Nb3Ni (Pm-3m): theory against experiment

Lattice constant a
- calculated, DFT-PBEsol: 3.988 Å
- lab: 4.11 Å (L1_2, metastable phase)